1. low quartz (silicon(IV) oxide), S_O center, charge +1, spin 1/2, about C1 symmetry, nucleus: O with 2 Si at 1.59 to 1.63 Å, 2.87 Å from the atom with the most spin: HSE06 ¹⁷O HFC principal value A_ii (lowest in magnitude) -1.22 MHz, ¹⁷O principal hyperfine coupling constant (middle by magnitude) -1.32 MHz, oxygen-17 hyperfine interaction tensor eigenvalue farthest from zero -16.5 MHz, core-polarisation term of the isotropic ¹⁷O HFCC 3.90 MHz